r²SCAN+rVV10 gives orthorhombic InF (Pnma) a 5s orbital population per In atom (occupied states) of 1.3, an In 5s-band center vs. E_F (occupied states) of -4.71 eV, a 5p orbital population per In atom (occupied states) of 1.0, an In 5p-band center vs. E_F (occupied states) of -4.78 eV, a 2p orbital population per F atom (occupied states) of 5.5 and a F 2p-band center vs. E_F (occupied states) of -6.71 eV.